First-principles data

At the DFT (r2SCAN) level, Al substituting for Sn in SnGe2SiO8 (space group C2/m) (1 in 4) shows a calculated widest DOS gap near the Fermi level EF of 3.011 eV and a calculated energy of the lowest unoccupied state relative to the highest occupied state of 0.000 eV. At the DFT (PBEsol) level, the (001) surface of TiB (space group Pnma) (6.8 Å film) shows a DOS within ~0.2 eV of EF of 0.803 states/eV per atom. According to DFT (LDA), substitutional mercury on the scandium site in ScAl2N3 (space group #186) (1 in 6) has a net spin magnetic moment per cell of 0.955 μB and a highest spin magnetic moment among all atomic sites of 0.153 μB. According to DFT (PBEsol), substitutional silicon on the arsenic site in SrCu4As2 (space group #166) (25% Si) has a DOS within ~0.4 eV of EF of 0.286 states/eV per atom. According to RPBE, a neutral silicon-on-germanium antisite defect in GeSi2N4 (space group #11) (28-atom cell) has a calculated widest DOS gap near the Fermi level EF of 3.776 eV and a calculated energy of the lowest unoccupied state relative to the highest occupied state of 3.776 eV. At the DFT (LDA) level, an atomically thin sheet of ordered In0.5Ga0.5S (space group #160) (4 layers) (remark: doubtful) shows an ionization potential (IP) of 6.3 eV. At the PET-MAD-S 1.6 (machine-learned potential) level, AlInGa2Sb2As2 (space group #6) shows a K0 of 54 GPa. According to HSEsol, an atomically thin sheet of ZnAlGaP2I2 (remark: doubtful: the step to a band edge, which was taken from another method's bands, may not hold here) has a calculated Eg of 2.7 eV. At the RPBE level, Cu4MnCdSn2S8 (space group #38) shows a DOS within ~0.4 eV of EF of 0.106 states/eV per atom, a spin polarization near the Fermi level of 2.12 % and a highest spin magnetic moment among all atomic sites of 4.084 μB. According to DFT (PBE), a neutral bismuth monovacancy (site 1 of 2) in a sheet of Bi2InSbTe6 (20-atom cell) (remark: doubtful) has a work function of 5.3 eV. According to DFT (PBE), substitutional tellurium on the arsenic site (site 3 of 3) in ordered AlP0.4As0.6 (space group #8) (1 in 9) has a unit cell dimension a of 6.949 angstrom, a b of 3.991 angstrom, a lattice constant c of 16.51 angstrom, a mean dopant-site bond length (CN = 4) of 2.699 angstrom and a ΔV/V (per-atom volumes) of 1.271 %. At the DFT (PBEsol) level, the (100) face of rutile-type ruthenia (8.9 Å film) shows a mean nearest-neighbor separation of 1.906 angstrom, a slab thickness d between the centres of the outermost atoms of 8.607 angstrom and a shortest interatomic distance of 1.882 angstrom. At the DFT (PBEsol) level, a neutral antimony-on-phosphorus antisite defect in In3P2Sb (space group #119) (30-atom cell, from the pure elements) shows an energy of formation of 0.3 eV. At the DFT (PBEsol) level, substitutional copper on the cadmium site (site 2 of 2) in MgCd2HgTe4 (space group #8) (25% Cu) shows a unit cell dimension a of 16.79 angstrom, a b of 4.504 angstrom, a lattice constant c of 7.782 angstrom, a mean dopant-site bond length (CN = 4) of 2.572 angstrom and a ΔV/V (per-atom volumes) of -4.458 %. At the optB86b-vdW level, the (11-20) surface of CoCu (space group P-6m2) (8.6 Å film) (remark: doubtful) shows a spin polarization near the Fermi level of -67.19 %. According to optB88-vdW, the (001) face of Au2AgSn (space group #63) (7.4 Å film) has a calculated Eg of 0.0 eV.